DFT results

orthorhombic Cs5Sb2Br2 (Cmce) | r2SCAN+rVV10 | net moment: 0.0 μB per atom
monoclinic Cs2K4Cu2O5 (C2/m) | r2SCAN shifted to the HSE06 gap | refractive index at long wavelengths: 1.87 | electronic permittivity: 3.51 | refractive index at 589 nm: 1.98 | birefringence at long wavelengths: 0.378 | birefringence at 589 nm: 0.550 | Abbe number: 8.9
rhombohedral LaYP2 (R-3m) | r2SCAN+rVV10 | bulk modulus: 84 GPa
rhombohedral Rb4HgBi2 (R-3m) | HSE06 | calculated least direct gap: 0.98 eV | calculated band gap with spin-orbit coupling: 0.49 eV | calculated least direct gap with spin-orbit coupling: 0.49 eV
tetragonal Mg5InAl2 (I4/mcm) | r²SCAN | resistivity times mean free path along worst axis: 14.8 ×10⁻¹⁶ Ω m²
orthorhombic thallium calcium chloride (Cmcm) | r2SCAN+rVV10 | electron density of states mass: 1.2 m_e | effective density of conduction states at 300 K: 3.1e+19 per cm³ | distance to the next conduction band: 0.00 eV | hole mass: 2.0 m_e | hole density of states mass: 1.8 m_e | effective density of valence states at 300 K: 6.2e+19 per cm³
tetragonal NbAgZn2 (P4/mmm) | r²SCAN | plasma frequency: 5.37 eV | rms Fermi velocity: 7.09 ×10⁵ m/s | resistivity times mean free path: 13.2 ×10⁻¹⁶ Ω m² | lowest plasma frequency: 4.29 eV | highest plasma frequency: 5.83 eV | resistivity times mean free path along best axis: 11.4 ×10⁻¹⁶ Ω m²
hexagonal ZrSb (P6_3/mmc) | r2SCAN+rVV10 | states at the Fermi level per eV per atom of its element (Zr 4d): 1.17 | states at the Fermi level per eV per atom of its element (Sb 5s): 0.003 | states at the Fermi level per eV per atom of its element (Sb 5p): 0.055
orthorhombic Ag5Au6Zn (Cmmm) | r²SCAN | calculated band gap with spin-orbit coupling: 0.00 eV
ScPdSn2 (I4/mmm) | r²SCAN | energy of formation: -0.6 eV per atom
hexagonal Zr4SnC2As (P-6m2) | r²SCAN | energy of formation: -1.0 eV per atom
monoclinic Rb3CePu2O9 (Cm) | r²SCAN | electron mass (at 11° from a): 10 m_e | electron mass (at 11° from the normal to the ab plane): 14 m_e | electron mass (along b): 29 m_e
TlBa2ReO6 (R-3) | r2SCAN shifted to the HSE06 gap | refractive index at long wavelengths: 2.39 | electronic permittivity: 5.71 | refractive index at 589 nm: 2.70 | birefringence at long wavelengths: 0.004 | birefringence at 589 nm: 0.016 | onset of direct absorption at 1 per μm: 2.29 eV
monoclinic Pu(OH)2Cl (P2_1/m) | r2SCAN+U | nearest neighbours (O–H): 0.97 Å | nearest neighbours (Pu–O): 2.41 Å | nearest neighbours (H–Cl): 2.54 Å
hexagonal RaCdOSe (P6_3mc) | r2SCAN+rVV10 shifted to the HSE06 gap | calculated onset above band gap: 0.02 eV | onset of direct absorption at 10 per μm: 3.22 eV | direct absorption at 589 nm: 0.00 per μm | efficiency of an ideal solar cell 0.5 μm thick by direct absorption: 13.0 %
orthorhombic Sr2MnCrN4 (Pmmn) | r²SCAN | mean Bader basin volume (Sr): 17.1 Å³ | mean Bader basin volume (Mn): 13.1 Å³ | mean Bader basin volume (Cr): 8.0 Å³ | mean Bader basin volume (N): 15.6 Å³
tetragonal SrPd2Ga2 (P4/nmm) | r²SCAN | shear modulus: 20.7 GPa | Young's modulus: 57.5 GPa | Poisson ratio: 0.39 | density: 7.33 g/cm³ | hydrostatic bulk modulus: 87.2 GPa | universal anisotropy index: 1.7
monoclinic C35H27N3O2 (C2) | r2SCAN+rVV10 | energy of formation: 0.0 eV per atom
rhombohedral Lu3ScO6 (R-3) | r²SCAN | gap slope with pressure: 22.6 meV/GPa | calculated gap slope with log volume: -3.78 eV | calculated least direct gap slope with log volume: -3.78 eV | hydrostatic bulk modulus: 167 GPa
triclinic C20H10F2N2O2 (P-1) | r2SCAN+rVV10 | hole mass (at 12° from [101]): 1.9 m_e | hole mass (at 11° from [110]): 12 m_e
rhombohedral Rb3Na3MnBr8 (R-3m) | r2SCAN+U+rVV10 shifted to the HSE06 gap | refractive index at 589 nm (across c): 1.69 | refractive index at 589 nm (along c): 1.70
tetragonal MgNi2RhB (P4/mmm) | r²SCAN | mean Bader basin volume (Mg): 5.5 Å³ | mean Bader basin volume (Ni): 13.8 Å³ | mean Bader basin volume (Rh): 19.5 Å³ | mean Bader basin volume (B): 6.9 Å³
triclinic C7H3NF2 (P-1) | r2SCAN+rVV10 | electron density of states mass: 6.3 m_e | effective density of conduction states at 300 K: 3.9e+20 per cm³ | distance to the next conduction band: 0.12 eV | hole mass: 5.9 m_e | hole density of states mass: 8.4 m_e | effective density of valence states at 300 K: 6.1e+20 per cm³
Sb3As (R-3m) | r2SCAN+rVV10 | unscreened plasma energy of free electrons: 8.32 eV | least unscreened plasma energy over polarisations: 8.17 eV | lowest plasmon: 5.45 eV | plasmonic quality −ε1/ε2 at 633 nm: 4.3 | sunlight absorbed by an opaque piece: 7 % | daylight through a 10 nm film: 16 %